Hf2WB6 (space group P6/mmm) by r²SCAN -> W spin moment magnitude (with SOC) 0.30 μ_B, total spin magnetization with SOC 0.47 μB per formula unit
Sm3Ni6Ga2 (space group Im-3m) by r²SCAN -> lightness (L*) 85, CIE 1976 a* coordinate -2, b* coordinate in CIELAB colour space 14, C* value in CIELAB color space 14